Calculated properties

| Crystal | Space group | Theory | Remark | Result |
|---|---|---|---|---|
| SiO2/HfO2 (amorphous, oxide dipole layer with Mg/Ti = 50/50) | - | r²SCAN | a learned potential made the glass | threshold voltage shift ΔV_th -0.203 V; thickness added by the inserted layer 1.97 angstrom; formation energy per cation from the crystalline oxide 0.163 eV |
| AgGaTe2(103) (I-42d) deposited on MoSe2(0001) (P6_3/mmc) | - | r2SCAN+rVV10 | - | separation work 0.229 J m⁻²; shortest interatomic distance across the interface 2.87 angstrom; interface dipole (ID) 0.238 eV |
| vertical GaS/TeO2 heterostructure of monolayers | - | r2SCAN+rVV10 | - | E_b 13.8 meV Å⁻²; d_interlayer 3.11 angstrom; interfacial dipole shift -0.00262 eV |
| Pd(111) (Fm-3m) deposited on Sb2Te(0001) (P-3m1) | - | r2SCAN+rVV10 | - | separation work 2.21 J m⁻²; shortest interatomic distance across the interface 2.46 angstrom; contact potential 0.904 eV |
| P63mc MoN(11-20) on Pnna BiNbO4(010) | - | r2SCAN+rVV10 | this method failed a lab check: work of separation | separation work 1.58 J m⁻² |
| Bi3Se4(0001) (R-3m) contact on Al2O3(0001) (R-3c) | - | r2SCAN+rVV10 with HSE06 band edges | this method failed a lab check: a barrier's change between two metals on one substrate | Φ_Bn 6.26 eV; Φ_Bp 1.93 eV |
| In(110) (I4/mmm) contact on AlTaO4(010) (Pbcn) | - | r2SCAN+rVV10 with HSE06 band edges | this method failed a lab check: a barrier's change between two metals on one substrate | Φ_Bn 1.17 eV; Φ_Bp 3.81 eV |
| Al(111) (Fm-3m) deposited on Cu3Al(001) (Pmmn), lattice match 2 | - | r2SCAN+rVV10 | - | separation work 2.63 J m⁻²; shortest interatomic distance across the interface 2.43 angstrom; contact potential -0.664 eV |
| Ta(110) (Im-3m) contact on MoO3(100) (Pnma) | - | r2SCAN+rVV10 with HSE06 band edges | this method failed a lab check: a barrier's change between two metals on one substrate | Φ_Bn 0.174 eV; Φ_Bp 3.03 eV |
| HfGe2 on top of Ge(100) | - | r²SCAN | - | interfacial energy γ 0.983 J m⁻² |
| Zr3Ti2CuBi3 | P63/mcm | r2SCAN+rVV10 | - | atomic volume 20 A^3/atom |
| junction between GaAs and In0.1875Al0.3125Ga0.5P (substrate: GaAs(001)) | - | HSE06 + SOC | - | conduction band discontinuity ΔE_c (positive if higher in In0.1875Al0.3125Ga0.5P) 0.0899 eV; valence band discontinuity ΔE_v (positive if higher in GaAs) 0.552 eV; computed band gap of GaAs 1.30 eV; computed band gap of In0.1875Al0.3125Ga0.5P 1.95 eV |